Simulation summary

| formula | method | remark | specific resistance [fΩ m²] | mean electron reflection probability [%] | Landauer conductance per area [×10¹⁵ S/m²] |
|---|---|---|---|---|---|
| Σ17 (223)[1-10] symmetric tilt grain boundary in rock-salt HfN | LAK + Landauer transport | the same calculation in r2SCAN missed its lab check on pure metals' clean boundaries; a lower structure may exist | 3.62 | 80.9 | 0.2235 |